Computed values

With r²SCAN+rVV10 on r²SCAN geometries, we obtain for an excess Ag atom in non-crystalline La2O3 (charge -1, Fermi level at mid-gap, mean over cells' lowest sites) (remark: not checked against measurements; a learned potential made the glass; the glass settled further in some cells) a solution energy (against bulk Ag) of 1.59 eV and a solution energy (against a free Ag atom) of -1.58 eV. With LAK on r²SCAN geometries, we obtain for Zn-doped 3C-SiC (F-43m) with 3.12% of the C sites substituted (1.5×10²¹ cm⁻³) (periodic array of neutral dopants, at the undoped r2SCAN lattice, no spin-orbit coupling) (remark: not checked against measurements; the valence band edge is ill-defined) a calculated mean energy of the second-lowest minority-spin impurity band in the gap (above the valence band edge) of 2.08 eV, a calculated bottom of the second-lowest minority-spin impurity band in the gap (above the valence band edge) of 1.97 eV, a calculated top of the second-lowest minority-spin impurity band in the gap (above the valence band edge) of 2.30 eV, a filling of the second-lowest minority-spin impurity band in the gap of 5 %, a share on Zn of the second-lowest minority-spin impurity band in the gap of 28 % and a share on Zn's neighbors of the second-lowest minority-spin impurity band in the gap of 31 %. Calculations on C on O's site next to Mg on Zr's site in monoclinic ZrO2 (P21/c) (charge -1, spin 1/2, on the O site with 3 Zr at a mean 2.09 Å, about C1 symmetry, nucleus: O with 3 Zr at 2.04 to 2.13 Å, 2.81 Å from the atom with the most spin) with PBEsol on HSE06 geometries (remark: this charge is never the stable one) yield an isotropic ¹⁷O hyperfine coupling a of -3.89 MHz, an axial ¹⁷O hyperfine coupling b (A∥ = a + 2b) of -1.35 MHz and a net spin on the atom (in its Voronoi cell) of 0.008 electrons. With DD-PBE0 on HSE06 geometries, we obtain for the W-Al pair (WHf–AlZr) in ordered Hf0.5Zr0.5O2 (Pc) (polar orthorhombic phase, Hf and Zr in alternate (001) planes, charge -3, spin 1, about C1 symmetry, nucleus: Zr with 7 O at 2.06 to 2.45 Å and 1 W at 2.77 Å, 2.77 Å from the atom with the most spin) a net spin on the atom (in its Voronoi cell) of -0.080 electrons. Calculations on diffusion of the pair of substitutional Pd and a vacancy on Al sites along the Σ5 (210)[001] symmetric tilt grain boundary in L12 Al3Sc with PBEsol (remark: not checked against measurements) yield a migration barrier (along [001]) of 1.06 eV, a migration barrier (along [1-20]) of 1.93 eV, a migration barrier in the easiest direction minus the bulk's of -0.37 eV and a migration barrier in the easiest direction minus the bulk's, plus the segregation energy of -2.07 eV. Calculations on a free-standing (111) film of 6 cation layers cut from polar orthorhombic (Pca21) Hf0.5Zr0.5O2 (polar axis c, Hf and Zr in alternate planes, with 1 × (OH⁻ added on the positive face and H⁺ added on the negative face), doped with 1 La for Hf and 1 interstitial H per 45 Å² cell, dopants in the outermost cation layer at the polarization's positive face) with r²SCAN+rVV10 (remark: not checked against measurements; sensitive to the arrangement of H; the k-mesh can miss a band edge) yield an ionisation energy (polarization's positive face) of 6.21 eV, an ionisation energy (polarization's negative face) of 6.28 eV, an electron affinity (polarization's positive face) of 1.81 eV, an electron affinity (polarization's negative face) of 1.89 eV and a calculated band gap (counting any surface states) of 4.40 eV. Calculations on a Zn atom (neighbours O at 1.90, 1.93 and 2.08 Å; H at 1.68 Å; nearest metal Ga at 3.05 Å; 1.68 Å from the defect) at an O vacancy with one H 4.0 Å away (charge -1; as H on metal; the missing O was bonded to 2 Ga and 2 Zn; the metals nearest to the vacant site are Ga at 1.3 Å, Zn at 1.8 Å, Zn at 2.0 Å, Zn at 3.1 Å and Ga at 3.6 Å) in amorphous multicomponent oxide with In, Ga and Zn cations in a mole ratio of 1:3:6 with r²SCAN (remark: not checked against measurements; a learned potential made the glass; metals trap two of the electrons, and in HSE06 such forms are almost never as stable as charge +1; includes a lasting rearrangement of the glass; without the cell's charged background, about 0.2 eV higher per unit of positive charge; with the core hole its sign may differ) yield an initial-state Zn 1s binding-energy shift (relative to its element's mean in the defect-free film) of 0.02 eV and an initial-state Zn 1s binding-energy shift (relative to the same atom without the defect) of 0.34 eV. With harmonic transition-state theory on r²SCAN+rVV10//rev-vdW-DF2, we obtain for N2H4* → NH2NH* + H*, Ru(10-15), 2.4 Me-amd nm⁻² precoverage (1.69 nm² cell, Me-amd: N,N'-dimethylacetamidinate) (remark: the same calculation in rev-vdW-DF2 missed its lab check on clean surfaces' barriers; the barrier may be too high, as the path starts above the reactants' lowest state; any barrier to entering the layer is left out) a log10 of the reaction probability per collision from the gas (300 °C, if the layer doesn't block it) of 0.0.